With LAK + Landauer transport, we obtain for Sn solute at a symmetric Σ11 (113)/[11̄0] tilt boundary in BCC Mo (substituted for Mo, areal solute concentration 1.01 atoms/nm²) (remark: the same calculation in r2SCAN missed its lab check on pure metals' clean boundaries; may not be converged; the boundary changed form in its last relaxation) an impurity-induced excess boundary resistance (resistance × area) of 0.005 fΩ m², a resistance-area product of 0.915 fΩ m², an electron reflection coefficient R (mean) of 51.8 % and a G/A (Landauer) of 0.5662 ×10¹⁵ S/m². Calculations on a random distribution of Mo on the Ir sublattice of Ir (space group Fm3̄m) (N_defects/N_sites = 2.9/100) with r²SCAN on PBEsol geometries yield a N(EF) of 0.83 states/(eV atom). Calculations on the gas-phase ligand-exchange reaction SiF₄ + SiH(CH₃)₃ → SiHF₃ + SiF(CH₃)₃ with PBE0-D3(BJ)//ωB97X-D3(BJ) (remark: not checked against measurements) yield an activation enthalpy at 298 K relative to the separated reactants on the singlet surface of 136.0 kJ mol⁻¹. With rev-vdW-DF2, we obtain for the band of the O-H stretch of hydrogen-bonded OH bonded to two Al (one mode per cell) at the reacting site after the step O-H* + O-Hf(OH)3* → (O)2Hf(OH)2* + H2O (earlier: HfCl4 binds at O-H and loses Cl as HCl, then H2O replaces the grafted group's Cl with OH, releasing HCl (three times)) on hydroxylated (0001) surface of α-Al₂O₃ at a bridging OH coverage of 15.3 nm⁻² (supercell cross-section 1.4 nm²) (remark: the product may have lower forms) a d_avg of the bonds involved in the stretching mode of 0.989 Å. With r²SCAN-D4/SMD//B3LYP-D4, we obtain for the aqueous cleavage of the Si-Si bond of SiF3-SiH2PH2 (a cluster model of phosphorus-doped silicon) by HF2⁻ (3 further explicit waters, etchant at 1 mol/L, associative path) (remark: this method missed its lab check) a relative free energy ΔG of the adduct IM1 at 25 °C (separated reactants taken as zero) of -20.3 kJ mol⁻¹, a Gibbs free energy of TS2 (Si–F bond formation with H transfer) relative to the separated reactants at 25 °C of -1.3 kJ mol⁻¹, a relative Gibbs energy of the adduct INT2 (25 °C, separated reactants as zero) of -13.5 kJ mol⁻¹, a ΔG of the third saddle point relative to separated reactants, breaking of the Si-Si bond, 25 °C of 28.4 kJ mol⁻¹, a Gibbs free energy of intermediate 3 (bond cleaved, new group on the central atom) relative to the separated reactants at 25 °C of 12.3 kJ mol⁻¹ and a ΔG of the product complex vs. separated reactants (25 °C) of -149.7 kJ mol⁻¹. Calculations on the reaction Zr(CH3O)(MeCp)2* → Zr(MeCp)2* + CH3O* on Al-terminated D023-ZrAl3(110) with harmonic transition-state theory on RPBE//rev-vdW-DF2 (remark: the barrier may be far too high, as the path may not begin at the reactant's lowest pose) yield a log10(k1/s⁻¹), forward step, T = 200 °C of -2.1, a log10(k1/s⁻¹), forward step, T = 300 °C of 0.7, a log10(k1/s⁻¹), forward step, T = 400 °C of 2.6 and a log10 kb (s⁻¹ per site, unit coverages) at 300 °C of 1.7. With PBE0-D3(BJ)//ωB97X-D3(BJ), we obtain for the gas-phase dissociative ionization e⁻ + Hf(OMe)4(py) → Hf(OMe)3(py)⁺ + OCH3 + 2 e⁻ (py: pyridine) (remark: not checked against measurements) a thermochemical threshold at 0 K of 8.64 eV. With LAK on r²SCAN geometries, we obtain for an O atom (bonded to 3 Ga; 3.58 Å from the defect) at interstitial H (charge +1; as a hydroxyl; nearest metals Ga at 2.5 Å, Ga at 2.6 Å, Ga at 2.6 Å, Ga at 2.7 Å and Ga at 3.3 Å) in amorphous Ga-Zn mixed oxide with a molar Ga-to-Zn ratio of 5:1 (remark: such values missed their lab check; a learned potential made the glass; includes a lasting rearrangement of the glass) a ¹⁷O quadrupolar coupling constant C_Q of 4.43 MHz. With optB88-vdW//rev-vdW-DF2, we obtain for Hf(CH3) adsorbed on Si-terminated HfSi(210) (axes b < c < a) (remark: the same calculation in rev-vdW-DF2 missed its lab check) a formation energy relative to Hf(s), CH₄(g) and H₂(g) of 0.92 eV. With r²SCAN on r²SCAN+rVV10 geometries, we obtain for a Ta atom (in C8H24N4Ta; bonded to 4 N, and to O of the surface) of the adsorbed product of the step O-H* + Ta(NMe2)5 → O-Ta(NMe2)4* + HNMe2 on OH-terminated anatase TiO₂(001) (4.7 terminal OH nm⁻²) (adsorbate coverage of 0.78 per nm²) (remark: the real surface's full reconstruction is left out; the product may have lower forms) a ground-state Bader charge of Ta of 2.56 e, a Bader charge of Ta with the core hole (hole charge included) of 2.30 e and a Bader electrons gained by the adsorbate upon core-hole creation (overestimates the charge transfer) of 0.21. With r2SCAN, we obtain for TiAl₃ (space group I4/mmm) (tI8 D0₂₂, stretched along [001] under uniaxial stress) (remark: past the first instability in r2SCAN) a lowest vibrational frequency of a small supercell strained 22.5% in tension (rigid translations removed, imaginary shown as negative) of -1.83 THz. With r²SCAN on HSE06 geometries, we obtain for a magnesium–hafnium defect pair (MgSi–HfSi) in quartz (SiO₂) (space group P3₂21) (charge -1, spin 1/2, about C1 symmetry, nucleus: Si with 4 O at 1.58 to 1.64 Å, 3.32 Å from the atom with the most spin) (remark: HSE06, which gave the structure, may spread the hole too far) a N↑ − N↓ in the atom's Voronoi cell of 0.002 electrons. Calculations on an O atom (neighbours Ga at 1.86 Å (which has 4 O), In at 2.13 Å (4 O), In at 2.19 Å (5 O); 1.49 Å from the defect) at an O vacancy (charge +2; the missing O was bonded to 2 In and 1 Ga; nearest metals Ga at 1.8 Å, In at 2.4 Å, In at 2.6 Å, Zn at 3.2 Å and In at 3.5 Å) in In-Ga-Zn oxide (amorphous, 5:1:6 metal atomic ratio) with LAK ΔSCF on r²SCAN geometries (remark: not checked against measurements; a learned potential made the glass; without the cell's charged background, about 0.2 eV higher per unit of positive charge) yield an oxygen 1s core-level binding energy minus its mean value in the film without defects of 0.64 eV. With PBEsol ΔSCF on r²SCAN+rVV10 geometries, we obtain for a surface Ru atom (bonded to 9 Ru, and to 2 C and Cr of the adsorbate; 0.2 Å above the adsorbate-free surface's top heavy atom; one of 3 alike) beside intact adsorbed Cr(CO)6 on Ru(0001) (clean surface) (adsorbate coverage of 0.99 per nm²) (remark: its lab check passed, but had no case like this; at best metastable, as a reacted form is lower) an EB(Ru 3d5/2) (EF = 0, calibrated to one experimental line) of 279.75 eV and a ΔBE(Ru 3d5/2) vs. the substrate peak of -0.25 eV. With DD-PBE0 on HSE06 geometries, we obtain for an yttrium–silicon defect pair (YHf–SiHf) in ferroelectric orthorhombic HfO₂ (charge 0, spin 1/2, about C1 symmetry, nucleus: O with 2 Hf at 1.99 to 2.05 Å and 1 O at 2.19 Å, with the most spin) (remark: a lower, rearranged state exists; the electron may be partly the host's own) a ¹⁷O isotropic hyperfine coupling constant of -42.1 MHz, an anisotropic ¹⁷O hyperfine coupling constant b (A∥ = a + 2b) of -95.2 MHz, a ¹⁷O nuclear quadrupole coupling e²Qq/h of -10.1 MHz and a N↑ − N↓ in the atom's Voronoi cell of 0.594 electrons. With rev-vdW-DF2, we obtain for the H₂O₂ adsorption complex on clean Ni(111) (coverage 1.20 per nm², reacted: split into 2 × OH (on Ni), 1 O-O bond opened) (remark: the same calculation in r2SCAN+rVV10 missed its lab check; other products may be lower) an adsorption energy with surface reaction, referenced to the gas-phase molecule (exothermic negative) of -4.08 eV. With binary-encounter-Bethe (BEB) theory on G0W0 levels//ωB97X-D3(BJ), we obtain for gaseous NbF5 (name: niobium pentafluoride) (remark: not checked against measurements) a k_ion (Maxwellian electrons, kBT = 2 eV) of 1.8e-17 m³/s, a k_ion (Maxwellian electrons, kBT = 3 eV) of 3.6e-16 m³/s, a k_ion (Maxwellian electrons, kBT = 5 eV) of 4.5e-15 m³/s and a k_ion (Maxwellian electrons, kBT = 10 eV) of 3.8e-14 m³/s. With DD-RSH-CAM, we obtain for phosphorus on the oxygen site (PO) in zircon-type ZrSiO₄ a nearest-neighbour P–O distance, charge state +7 of 1.49 Å, a displacement of P from the lattice site in charge state +7 of 1.67 Å, a nearest-neighbour P–O distance, charge state +5 of 1.53 Å, a displacement of P from the lattice site in charge state +5 of 1.57 Å, a nearest-neighbour P–O distance, charge state +3 of 1.64 Å and a displacement of P from the lattice site in charge state +3 of 1.28 Å. Calculations on O vacancy with added S near the amorphous HfO₂/amorphous Al₂O₃ interface (0.1 Å deep in a-Al₂O₃, measured from interface 1) with HSE06 (remark: one site in one model; this method missed its lab check) yield a Fermi-contact term A_iso for S-33, atom of highest spin density, q = +1 of 23.9 MHz. Calculations on a zinc–tin defect pair (ZnGa–SnGa) in beta-Ga₂O₃ (energetically preferred configuration in each charge state) with DD-r²SCAN (remark: the supercell may bias an open shell's anisotropy; not checked against measurements) yield a lowest principal value of the defect elastic dipole, q = +1, Fermi energy at the valence-band maximum (expansion positive) of 10.3 eV, an intermediate principal double-force moment of the defect (elastic dipole, positive = expansive), charge +1, Fermi level at the top of the valence band of 13.2 eV and a maximum eigenvalue of the elastic dipole tensor Pij for q = +1 and EF = E_VBM (positive = expansive) of 13.3 eV. Calculations on the reaction Cu(hfac)(cod)* → Cu(cyclo[CCH2CH2CHCHCH2CH2CH])(hfac)* + H* on Al-terminated θ-CuAl2(001) precovered with 15.9 Al per nm² (1.83 nm² cell, cod: 1,5-cyclooctadiene, hfac: hexafluoroacetylacetonate) with optB88-vdW//rev-vdW-DF2 (remark: the same calculation in rev-vdW-DF2 missed its lab check on clean surfaces' barriers; the surface itself rearranges; the clean surface was searched harder than the layer; it binds differently on the clean surface) yield a transition-state destabilization relative to the clean surface, both energies referenced to the gas (positive = less stable) of 0.35 eV. Calculations on a lone Re ad-atom on Co(0001) with r²SCAN+rVV10 (remark: this method missed its lab check on barriers) yield a minimum activation energy for surface diffusion by hopping of 0.146 eV. With r²SCAN+rVV10, we obtain for a gain peak (mostly the antisymmetric deformation of CH3 bonded to O) in the infrared difference spectrum (after less before, reacting groups only, field normal to the surface, 20 cm-1 line width) of the step Si-H* + SiPh(OMe)3 → Si-SiPh(OMe)2* + MeOH on Si(100)-(2×1):H with one H bonded to each Si of every dimer (supercell cross-section 1.2 nm²) (remark: the product may have lower forms) a harmonic frequency of 1482 cm-1. With r2SCAN, we obtain for an O atom (bonded to 4 In; 3.71 Å from the defect) at an O vacancy holding two H (charge +2; as one H on metal and a hydroxyl; the missing O was bonded to 2 In and 1 Zn; nearest metals Zn at 1.8 Å, In at 2.2 Å, In at 2.5 Å, In at 3.4 Å and In at 3.4 Å) in amorphous In-Zn mixed oxide with a molar In-to-Zn ratio of 5:1 (remark: such values missed their lab check; a learned potential made the glass) a ¹⁷O quadrupolar coupling constant C_Q of 2.61 MHz and an asymmetry parameter of the nuclear quadrupole interaction of 0.33. Calculations on CH₂N on Ru/Si-terminated CsCl-type RuSi(110) precovered with 14.4 Si atoms per square nanometre (cell cross-section 0.97 nm^2) with rev-vdW-DF2 yield a net QTAIM charge on the adsorbate of -2.01 e, a ΔWF on adsorption of -0.14 eV and a highest harmonic wavenumber of the adsorbate of 2965 cm-1. Calculations on the solute Mg on the (111) surface of Cu (space group Fm-3m) (unreconstructed, with the A step (close-packed, with a square microfacet), on the vicinal (557) surface with terraces 12.4 Å wide, one Mg per 7.6 Å of step, with Mg as an adatom on the terrace, in an fcc hollow) with PBEsol (remark: not checked against measurements; on a coarse k-mesh) yield an energy relative to the most stable adatom site on the terrace of 0.00 eV. Calculations on free-standing Janus MoSSe ML (2H) containing Ti at one Mo site with dielectric-dependent range-separated hybrid r²SCAN (remark: such values missed their lab check) yield a transition level ε(+/0) measured from the VBM of 0.30 eV, a transition level ε(+/0) measured down from the CBM of 2.30 eV, a charge-state transition energy E(+1/0) on the absolute vacuum scale of -6.04 eV, a transition level ε(0/-) measured from the VBM of 1.16 eV, a transition level ε(0/-) measured down from the CBM of 1.44 eV and a charge-state transition energy E(0/-1) on the absolute vacuum scale of -5.18 eV. Calculations on the gas-phase adduct of WO(NH₂)₂F₂ with NH₃ preceding protonolysis to WO(NH₂)₃F and HF (spin-zero state) with r²SCAN-D4//ωB97X-D3(BJ) (remark: not checked against measurements) yield a 298 K enthalpy referenced to the isolated reactants of -72.9 kJ mol⁻¹. Calculations on an O atom (in CHO2; bonded to C, and to Zn of the surface; one of 2 alike) of reacted HCOOH (split into CHO2 (on Zn) and H (on O)) on pristine wurtzite ZnO(101̄0) (adsorbate coverage of 0.75 per nm²) with HSE06 ΔSCF on r²SCAN+rVV10 geometries (remark: other products may be lower) yield an O 1s core ionization energy (relative to the vacuum level of the surface with no adsorbate, calibrated using one experimental peak) of 537.27 eV and a ΔBE(O 1s) vs. the substrate peak of 1.90 eV. With RPBE + harmonic transition-state theory on rescaled rev-vdW-DF2 geometries and vibrations, we obtain for the inward F diffusion step at the Ti₅Si₃(0001) surface terminated by Si and Ti (2.1 F atoms/nm², from the lowest-energy site within 2.15 Å below the surface to the lowest-energy site at a depth of 2.15–4.3 Å) (remark: not checked against measurements; not fully relaxed) a log₁₀(k/s⁻¹) at 200 °C of -3.6, a log₁₀(k/s⁻¹) at 300 °C of -0.8 and a log₁₀(k/s⁻¹) at 400 °C of 1.2. Calculations on 2H-MoS2 (P63/mmc) with Cl on 1% of the S sites (3.7×10²⁰ cm⁻³) (bulk layered crystal, periodic array of neutral dopants, at the undoped r2SCAN+rVV10 lattice, site symmetry m, no spin-orbit coupling) with LAK on r²SCAN+rVV10 geometries (remark: not checked against measurements; another form is close in energy, and other methods may prefer it) yield a M_rms·V_cell for dopant scattering of electrons (q = 0.79 Å⁻¹, states 0.01 eV from Ec) of 45 eV Å³. Calculations on scandium on the molybdenum site (ScMo) in rhombohedral MoS₂ with r²SCAN+rVV10 with HSE06 band edges (remark: less sure for a partly filled d or f shell; this method missed its lab check) yield a transition level ε(-/2-) measured from the VBM of 0.88 eV and a transition level ε(-/2-) measured down from the CBM of 0.55 eV.